Computed values

## aqueous-phase hydrolysis of the Zr-O linkage by water in the Zr(OH)3-OZr(OH)3 cluster representing ZrO2, hydrolysis route, +1 explicit H2O, neat water
LC-ωPBE-D3(BJ)/SMD//B3LYP-D4 results
remark: this method missed its lab check; the metal has fewer neighbors than in many solids, so may react far more easily than its film; the metal may hold too few waters; ωB97M-V's barriers on metals are below measured ones; forms with a further bridge, which can be much lower, were left out
activation free energy at 25 °C (largest rise from the reactants or any earlier minimum): 48.6 kJ mol⁻¹
log10(k_Eyring/s⁻¹) per bond at 25 °C in pure water: 4.3

## wurtzite GaN in P63mc, Al on Ga's site next to Mg on Ga's site, charge -1, atom: N with 1 Al at 1.85 Å, 2 Ga at 1.91 to 1.92 Å and 1 Mg at 2.04 Å, 1.9 Å from the defect
HSE06 ΔSCF on r²SCAN geometries results
remark: such values missed their lab check
N 1s core-level shift relative to the perfect crystal: -1.16 eV

## rutile (titanium dioxide), (F_{O} + F_{O}) complex, charge +1, spin 1/2, about C1 symmetry, nucleus: F with 3 Ti at 2.12 to 2.14 Å, part of the defect, 4.06 Å from the atom with the most spin
HSE06 results
remark: this charge is never the stable one; in a test radical the isotropic part was over 25% off the all-electron value
isotropic part of the fluorine-19 hyperfine coupling: -0.01 MHz
anisotropic hf coupling A_aniso of ¹⁹F (A∥ = A_iso + 2A_aniso): 0.83 MHz

## interstitial H near the interface of orthorhombic Hf0.5Zr0.5O2(100) on amorphous Al2O3, 0.2 Å into the orthorhombic Hf0.5Zr0.5O2 from interface 2, bonded to 1 O at charge +1, bonded to 1 Al at charge -1, Fermi level at the VBM of orthorhombic Hf0.5Zr0.5O2, against H2 molecules
r2SCAN results
remark: one site in one model; its depth differs with its charge; not checked against measurements
defect formation energy in charge state -1: 3.75 eV

## carbon (C) in Fd-3m, cubic, (N_{C} + N_{C}) complex, charge +1, spin 1/2, about D3d symmetry, nucleus: C with 1 N at 1.48 Å and 3 C at 1.53 to 1.55 Å, 1.48 Å from the atom with the most spin, mean of 6 alike
PBEsol on HSE06 geometries results
isotropic ¹³C hyperfine coupling constant: -9.20 MHz
anisotropic ¹³C HFC A_aniso (A∥ = A_iso + 2A_aniso): 1.43 MHz
Voronoi atomic spin population ρ: 0.001 electrons

## aqueous cleavage of the Si-B bond of Si(OH)3-BH3⁻ (a cluster model of boron-doped silicon) by F⁻, 3 further explicit waters, etchant at 1 mol/L, a second alternative to the lowest path found, dissociative path
PBE0-D3(BJ)/SMD//B3LYP-D4 results
remark: this method missed its lab check; continuum solvation is poor at so high a charge
activation free energy at 25 °C (largest rise from the reactants or any earlier minimum): 144.9 kJ mol⁻¹

## 4H-SiC (P63mc) with Pb on 6.25% of the C sites (3.0×10²¹ cm⁻³), periodic array of neutral dopants, site beside 4 Si (hexagonal), at the undoped r2SCAN lattice, site symmetry 3m, no spin-orbit coupling
LAK on r²SCAN geometries results
remark: not checked against measurements; the structure may be peculiar to so small a cell; another form is close in energy, and other methods may prefer it; the doped cell is a semimetal
calculated mean energy of the third-lowest impurity band in the gap (above the valence band edge): 2.25 eV
calculated bottom of the third-lowest impurity band in the gap (above the valence band edge): 1.68 eV
calculated top of the third-lowest impurity band in the gap (above the valence band edge): 3.25 eV
filling of the third-lowest impurity band in the gap: 81 %
share on Pb of the third-lowest impurity band in the gap: 32 %
share on Pb's neighbors of the third-lowest impurity band in the gap: 25 %

## Br loss from SiH2Br2* to give SiH2Br* and Br* on the Si-terminated (210) facet of HfSi (axis convention b < c < a)
RPBE//rev-vdW-DF2 results
remark: not checked against measurements
reaction energy for separately adsorbed reactants and products: -0.60 eV

## amorphous Si40C44H60 (SiC:H, [H] = 42 at.%), reaction Si-CH3 + H2S → Si-SH + CH4 of one molecule with one Si-CH3 bond, low-product bond of 1.89 Å, the attacked Si in 4-fold C coordination, the leaving C linked to 3 H and 1 Si at 104°, 109° and 122° to the bond
r²SCAN on r²SCAN+rVV10 geometries results
remark: not checked against measurements; the glass is a bond-switching model
E(pre-reaction complex) − E(empty glass) − E(free molecule): 0.30 eV

## HCHO adsorbed on Mo(110) precovered with 1.7 C6H6 per nm², 1.75 nm² cell
rev-vdW-DF2 results
remark: this method missed its lab check on clean surfaces; the clean surface's cell may differ in width
change in adsorption energy relative to the clean surface (positive = weaker binding): 0.00 eV

## bare cubic TaN(100), distorted, etch step ClF3(g) → Cl (on 1 Ta) + 3 F (each on 1 Ta) (ClF3 breaking its Cl-F bond), periodic surface cell, 1.54 nm² in area
r²SCAN+rVV10 results
remark: its electronic state is in doubt; the ideal slab's distortion is peculiar to this cell
difference in zero-point vibrational energy between the product and the separated reactants: 0.03 eV

## the reaction SiH2Cl2* → SiH2Cl* + Cl* on Co/Si-terminated CoSi(100) precovered with 1.3 iPr-amd per nm², 1.56 nm² cell, iPr-amd: N,N'-diisopropylacetamidinate
rev-vdW-DF2 results
remark: the barrier may be too high, as the path starts above the reactants' lowest state
Si-Cl separation at the saddle point for the dissociating bond: 2.58 Å
ν_imag of the transition state (magnitude, slab frozen): 67 1/cm
q_Bader(ads) at the TS: -0.52 e
zero-point energy correction to the forward activation energy: -0.02 eV

## bare (10-10) face of beta-Si3N4, Cl atom (in Cl2Zr; bonded to Zr, and to Si of the surface) of reacted ZrCl4 (split into Cl2Zr (on N and Si) and 2 × Cl (on Si)), adsorption density 0.76 nm⁻²
HSE06 ΔSCF on r²SCAN+rVV10 geometries results
remark: not checked against measurements; other products may be lower
Cl 2p3/2 core-level shift (CLS) from the line of Cl bound to Zr in gas-phase ZrCl4: 0.60 eV

## bare TiN(100), ordered monolayer of the sulfonic acid C8H18O3S (R-SO3H → RSO3* + ½ H2, R = octyl), 3.74 molecules per nm², 1 per cell
optB88-vdW on rev-vdW-DF2 geometries results
remark: this kind of calculation missed its lab check; such changes were mostly too negative; noisy by about 0.05 eV
coating-induced work function change: 1.12 eV

## thermal ALD of ruthenium films on Ru(10-15) from the cyclohexadiene complex Ru(chd)(CO)3 with NH3 as the second reactant, doses: 10 Pa for 2 s then 100 Pa for 10 s, with 5 s purges, chd: 1,3-cyclohexadiene
a mean-field microkinetic model on r²SCAN+rVV10//rev-vdW-DF2 (worse than guessing on published processes) results
remark: this model missed its lab check; every site acts as a step edge in the model; the precursor already loosens a ligand as it lands; the model has no sink for the precursor's carbon, so any that stays limits growth; no growth of Ru, with solid C favoured; that may be false, as this functional puts deposition too far uphill; a gap in growth may be false, as a full layer can jam in the model
net Ru GPC at 100 °C: 0.015 atoms/nm²

## Cu in Fm-3m, randomly placed I atoms on Cu sites, 5.8 per 100 lattice sites
PBEsol results
remark: the lattice partly rebuilt itself on relaxing; a cell changed shape, which a film might not allow; not fully relaxed
N(E_F): 0.29 states/(eV atom)

## short-circuited Rh(111)/wurtzite Ga0.67Sc0.33N(0001)/Rh(111) capacitor, 8 cation layers, cation-ordered alloy with the minority species in zigzag chains, face-centered cubic Rh strained into lattice match with the film, sharp-interface monodomain model, layers indexed from the interface at the tail of P
r²SCAN+rVV10 results
remark: not checked against measurements
mean Bader charge per cation in cation plane 1: 1.67 e
mean Bader charge per cation in cation plane 2: 1.70 e
mean Bader charge per cation in cation plane 3: 1.70 e
mean Bader charge per cation in cation plane 4: 1.70 e
mean Bader charge per cation in cation plane 5: 1.70 e
mean Bader charge per cation in cation plane 6: 1.70 e

## layered hexagonal (held flat) AlN with Li on 8.33% of the cation sites and Ti on 16.7% of the cation sites, stress-free, one quasi-random Al36Ti8Li4N48 cell
HSE06 on r²SCAN+rVV10 geometries results
remark: this method missed its lab check
calculated VBM–CBM gap (counting any defect levels): 1.98 eV

## a-GaZnO (Ga:Zn = 1:5), Zn atom (bonded to 4 O at 1.87 to 2.09 Å), quenched structure 7, no defects
LAK on r²SCAN geometries results
remark: such values missed their lab check; a learned potential made the glass
zinc-67 quadrupolar coupling C_Q: -26.2 MHz

## bare AlN(10-10), N atom (in C10H24N3W; bonded to C and W) of reacted W(NtBu)2(NMe2)2 (split into C10H24N3W (on Al and N) and C2H6N (on Al)), coverage 0.59 per nm²
r²SCAN+rVV10 results
remark: other products may be lower
r(N-C): 1.44 Å
r(N-W): 1.73 Å
z coordinate relative to the highest non-hydrogen atom of the slab without adsorbate: 2.9 Å

## SiH3Cl adsorbed on Si-terminated tetragonal WSi2(112) precovered with 9.6 CO per nm², 1.24 nm² cell
rev-vdW-DF2 results
remark: the surface itself rearranges; the layer rearranges into a lower form than its reference; an adsorbed state may be short-lived; the layer has a lower arrangement that the search missed; the search may have missed a lower arrangement of the layer; may include a further rebuilding of the surface; the layer is metastable
net Bader charge of the adsorbate: 0.05 e
adsorbate-induced work function change: -0.20 eV
harmonic ν_max of the adsorbate: 2222 1/cm

## amorphous In-Ga-Zn-O (In:Ga:Zn = 2:1:2), O atom (bonded to 2 In and 1 Ga; 3.95 Å from the defect) at an O vacancy holding two H (charge +2; as one H on metal and a hydroxyl; the missing O was bonded to 1 In, 1 Ga and 1 Zn; nearest metals Ga at 1.7 Å, In at 2.3 Å, Zn at 2.4 Å, In at 3.3 Å and Zn at 3.4 Å)
r2SCAN results
remark: not checked against measurements; a learned potential made the glass; without the cell's charged background, about 0.2 eV higher per unit of positive charge; with the core hole its sign may differ
initial-state O 1s core-level binding energy shift relative to the O average in the defect-free film: -0.19 eV
O 1s binding energy shift without final-state effects, relative to the same atom in the absence of the defect: 0.16 eV

## zinc blende ZnS in F-43m, cubic, point defect Va_{Zn}, net spin moment: 1 μB for charge -1, 0 μB for charge -2
HISS results
remark: one charge is never the lowest (negative U)
offset ΔQ of the potential energy curve minima for charge states -1 and -2: 3.47 amu^½ Å
largest atom displacement on changing charge state, -1/-2: 0.26 Å

## 4H-SiC in P63mc, As on Si's site next to Sc on Si's site, 4H polytype, charge +1, spin 1/2, on the hexagonal site of Si and the quasi-cubic site of Si, about Cs symmetry, nucleus: C with 4 Si at 1.87 to 1.90 Å, 2.79 Å from the atom with the most spin, mean of 2 alike
r²SCAN on HSE06 geometries results
remark: in a test radical the isotropic part was over 25% off the all-electron value
isotropic ¹³C hyperfine coupling constant: 19.6 MHz
anisotropic ¹³C HFC A_aniso (A∥ = A_iso + 2A_aniso): 7.73 MHz

## amorphous In-Ga-Zn-O (In:Ga:Zn = 1:4:1), O atom (of a hydroxyl; neighbours Ga at 2.08 Å (which has 6 O), In at 2.11 Å (5 O), In at 2.46 Å (5 O); H at 0.969 Å; 0.97 Å from the defect) at interstitial H (charge -1; as a hydroxyl; nearest metals In at 2.4 Å, Ga at 2.5 Å, Ga at 2.7 Å, In at 2.8 Å and In at 2.8 Å)
HSE06 on r²SCAN geometries results
remark: such values missed their lab check; a learned potential made the glass; metals trap two of the electrons, and in HSE06 such forms are almost never as stable as charge +1; includes a lasting rearrangement of the glass
C_Q (e²qQ/h) of ¹⁷O: -6.72 MHz
asymmetry η_Q of the quadrupole coupling tensor: 0.67

## ZnTe (F-43m) with Sb on 3.12% of the Te sites (5.6×10²⁰ cm⁻³), periodic array of neutral dopants, at the undoped r2SCAN+rVV10 lattice, no spin-orbit coupling
r2SCAN results
remark: the same calculation in HSE06 missed its lab check
optical band gap widening: 0.178 eV
hole optical effective mass: 0.527 m_e
unscreened plasma energy ħω_p: 1.21 eV

## polar dissociation channel e⁻ + WF6(THF)(g) → WF5(THF)⁺(g) + F⁻(g) + e⁻, thf: tetrahydrofuran
B2GP-PLYP-D3(BJ)//ωB97X-D3(BJ) results
remark: not checked against measurements
thermochemical threshold E_th(0 K): 7.94 eV

## silver in place of an zirconium atom in amorphous Ru50Zr50, mean of the per-site values
r2SCAN results
remark: not checked against measurements; a learned potential made the glass; only 1 site gave a value; sites were chosen for an easy hop of the host's atom
solute–vacancy binding energy for an adjacent Zr vacancy (positive = attraction): -0.02 eV

## atomic N on α-cristobalite SiO2(101) modified with 4.9 NH2 nm⁻², coverage 0.61 per nm², reacted: N2H2 (with NH2 from the surface, on Si)
RPBE-D3//r²SCAN+rVV10 results
remark: not checked against measurements; the surface is metastable, as it has a lower form; other products may be lower
energy change on reactive adsorption of the gas-phase molecule (negative if exothermic): -2.63 eV

## a-InZnO (In:Zn = 2:1), Zn atom (bonded to 4 O at 1.91 to 2.07 Å), quenched structure 4, no defects
LAK on r²SCAN geometries results
remark: such values missed their lab check; a learned potential made the glass
zinc-67 quadrupolar coupling C_Q: -23.9 MHz

## monoclinic HfO2 in P21/c, C on O's site next to Sn on Hf's site, on the O site with 3 Hf neighbours at a mean 2.08 Å, net spin 0 μB at charge +2 and 1 μB at charge +1, in a metastable form at charge +1
r2SCAN results
remark: it has rearranged away from the named sites; one charge is never the lowest (negative U); the host also self-traps holes; such energies were too low in their lab check
vertical transition energy for radiative hole capture, initial charge state +1: 2.74 eV

## MFM capacitor at V = 0 (film: Pca21 Hf0.5Zr0.5O2 (001), both electrodes: TaN (111) with Ta termination), 8 cation planes thick, ordered alloy, rock-salt TaN strained to fit the film, abrupt single-domain model, polarization counted from cubic fluorite, with 1/2 O removed for each outermost cation at its top interface, polarized away from the top interface, at the interface that the polarization points toward
r²SCAN+rVV10 results
remark: not checked against measurements; an electrode reconstructed
distance between the film's outermost cation plane and the first electrode plane: 2.56 Å
electrode rumpling (first atomic layer): 0.38 Å
net Bader charge on the half of the electrode adjacent to the interface: 1.42 e/nm²
⟨q_Bader⟩ of the film's outermost O atoms: -1.32 e
signed distance from the film's outermost cation plane to its outermost oxygen atom (outward positive): 1.02 Å